r²SCAN gives the (10-10) surface of SrBe3O4 (strontium beryllium oxide) (No. 190) an E_surf of 1.29 J m-2.
r²SCAN predicts that L12 Ni3Ga has a site magnetic moment (max.) of 0.38 μ_B, a saturation magnetisation μ_0M_s of 0.25 T, an absolute value of the spin polarization at E_F of 59 % and a FM stabilisation energy against the most favourable competing order of 29 meV per magnetic atom. Measurements on Ni3Ga (Pm-3m) find a saturation moment per atom of 0.122 μB (doped with 1 at.% Fe; printed per Fe atom, magnetization).
r²SCAN predicts that interstitial S in Hf3Ir (I-42m) has a single-atom sulfur binding energy in the host of 1.75 eV, a relaxation volume of one S interstitial of 15.0 Å^3 and a Δμ_tot of the cell upon incorporation of a single S atom of -3.43 μ_B.
r²SCAN gives KMg4(PO4)3 (No. 58) a bulk elastic modulus of 85 GPa.